Computed values

r2SCAN, averaged at 300 K predicts that BiSBr (space group Pnma) has a ⟨m_h*⟩ of 1.85 m_0.
r2SCAN, averaged at 300 K predicts that CaY₂H₄O₂ (space group Imm2) has a ⟨m_h*⟩ of 0.84 m_0.
DFT-r2SCAN gives LiAg2 (space group I4/mmm) a formation energy from the elements of -0.10 eV atom⁻¹.
DFT-r2SCAN predicts that Sc₂GaO₃(BO₃) (space group P2₁/m) has a magnetization M of 0.00 μB per atom.
r2SCAN+rVV10 predicts that NaBI4 (space group Cmcm) has a calculated band gap E_g of 2.71 eV.
DFT-r2SCAN gives Th₂MgCu₂P₄ (space group R3̄m) a formation energy from the elements of -1.03 eV atom⁻¹.
DFT-PBEsol gives LaNiPdAl₅ (space group Imm2) an average volume per atom of 17.6 Å^3/atom.
DFT-r2SCAN predicts that ScAlO3 (space group R-3) has an electronic part of the relative permittivity (ε_el) of 3.84, a frequency of the softest optical mode at the Brillouin-zone center of 237 cm⁻¹, a highest Γ-point phonon frequency including LO–TO splitting of 801 cm⁻¹ and an average frequency ω_avg of the polar lattice vibrations of 351 cm⁻¹.
DFT-r2SCAN gives ZnAl₂ (space group P3̄m1) a crystal density of 4.26 g cm⁻³, an E_hull (compound itself excluded from the hull) of 26 meV atom⁻¹, an E_coh of 2.86 eV atom⁻¹ and a D(E_F) of 0.33 per eV per atom.
HSE06, on the structure from r2SCAN predicts that Ca2V2O7 (space group C2/m) has a HSE06 electronic dielectric constant of 3.30.
DFT-r2SCAN gives ZrTa5C3 (space group P31m) a calculated band gap E_g of 0.00 eV.
r2SCAN+U gives La₂CoGaO₆ (space group R3̄) a calculated band gap E_g of 2.42 eV.
DFT-r2SCAN gives Na3Ga5S6 (space group C2/m) a crystal density of 3.35 g cm⁻³ and an E_coh of 3.43 eV atom⁻¹.
PBEsol, from the optical spectrum gives Y₄NiCu₃Si₄ (space group P6̄m2) (wavelength: 633, thickness: 10) a Drude plasma energy ħω_p of 2.79 eV.
DFT-r2SCAN predicts that Pt₅PbSn (space group P4/mmm) has a magnetization M of 0.00 μB per atom.
DFT-r2SCAN gives Na2Ga2S3 (space group C2/m) a formation energy from the elements of -1.10 eV atom⁻¹.
r2SCAN+rVV10 predicts that Cs₂SnH₂F₄ (space group C2/m) has a ΔE_Q(¹¹⁹Sn) of 3.58 mm/s.
r2SCAN+rVV10 gives AgScS₂ (space group P3̄m1) a calculated E_g (direct) of 1.48 eV.
r2SCAN+rVV10 predicts that KCuTe (space group P6₃/mmc) (gap: own, wavelength: 589, thickness: 500) has an optical birefringence at 589 nm of 0.595.
DFT-r2SCAN predicts that ZrTa₂Tc₃ (space group P3̄m1) has a crystal density of 12.59 g cm⁻³, an E_coh of 7.25 eV atom⁻¹ and a D(E_F) of 0.469 per eV per atom.
DFT-r2SCAN predicts that BOF (space group Pmn2₁) has an E_hull (compound itself excluded from the hull) of 37 meV atom⁻¹.
DFT-PBE predicts that ScMgPtGa (space group F4̄3m) has an average volume per atom of 16.9 Å^3/atom.
an independent-particle absorption spectrum (r2SCAN, shifted to HSE06's gap) predicts that Hg3(BO3)2 (space group R-3c) has an optical birefringence at 589 nm of 0.284, a refractive index at 589 nm of 1.99 and a calculated absorption onset relative to the band gap of 0.26 eV.
DFT-PBE gives CaTc₂Ge₂ (space group I4/mmm) a formation energy from the elements of -0.27 eV atom⁻¹.